DFT results

elementary step CH3CH(CH3)NCHCHNC(CH3)CH3* + * → CH3CH(CH3)NCHCNC(CH3)CH3* + H* on Ni(111) by r2SCAN+rVV10//rev-vdW-DF2 (remark: not checked against measurements) => reaction energy (each species adsorbed separately) -0.22 eV
AlF2I* → AlF2* + I* step on Al-terminated D0₂₃-ZrAl3(110) by optB88-vdW//rev-vdW-DF2 (remark: this method puts whole depositions too far uphill) => reaction energy (each species adsorbed separately) 0.04 eV
the reaction CH3OH* → CH3O* + H* on Rh(100) by r2SCAN+rVV10//rev-vdW-DF2 (remark: not checked against measurements) => reaction energy (each species adsorbed separately) -0.49 eV
hydroxylated α-cristobalite SiO2(101) (single silanols, 4.9 OH/nm²), reaction O-AlMe(OiPr)* + OH → O-AlMe(OCMe2)* + H2O (hydrogen abstraction by a radical; following O-H* + AlMe2(OiPr) → O-AlMe(OiPr)* + CH4; the grafted Al is bonded to one O and one OH of the surface), lateral cell size 1.63 nm² by rev-vdW-DF2//r2SCAN+rVV10 (remark: not checked against measurements) => reaction energy (from the separated reactants to the separated products) -1.23 eV, reaction energy (from the separated reactants to the adsorbed products, before desorption) -1.88 eV, desorption energy of the gaseous product 0.65 eV
CH3CH2I* dissociation to C2H5* and I* on Ir(111) with 1.9 preadsorbed methylcyclopentadienyl groups per nm², lateral cell area: 1.61 nm² by rev-vdW-DF2 (remark: not checked against measurements) => reaction energy (each species adsorbed separately) -1.20 eV
the reaction CNH2* → CNH* + H* on Al/Cu-terminated η2-CuAl(001) (axes b < c < a) by rev-vdW-DF2 (remark: not checked against measurements) => reaction energy (each species adsorbed separately) 0.03 eV
CHCHNH2* → CHCHNH* + H* on the Al-terminated NiAl(100) surface by RPBE//rev-vdW-DF2 (remark: not checked against measurements) => reaction energy (each species adsorbed separately) -0.38 eV
the reaction Si2H6* → SiH3SiH2* + H* on Ru(0001) precovered with 5.9 Cl per nm², 1.02 nm² cell by RPBE//rev-vdW-DF2 (remark: not checked against measurements; an adsorbate has partly split; it may split as it lands) => reaction energy (each species adsorbed separately) -0.51 eV
the reaction AlH3* + NiCl2* → AlH3Cl* + NiCl* on Al-terminated Ni2Al3(10-11) by optB88-vdW//rev-vdW-DF2 (remark: this method puts whole depositions too far uphill) => reaction energy (each species adsorbed separately) -0.05 eV